the lanthanum bismuth copper sulfide La2BiCuS5 (Pnma) was studied in r2SCAN, where its electronic permittivity equals 9.23, its ionic permittivity equals 18.6, its refractive index equals 3.04, its birefringence equals 0.127, its reflectance below the gap equals 0.255 and its electronic polarisability equals 36.0 Å³ per formula unit.
Within r²SCAN+U and HSE06, the manganese tungsten oxide Mn2WO5 (C2/c) (remark: has imaginary modes) is found to have an electronic permittivity of 4.99, a refractive index of 2.23, a birefringence of 0.103, a reflectance below the gap of 0.146, an electronic polarisability of 12.9 Å³ per formula unit and a highest polar longitudinal frequency of 775 cm-1.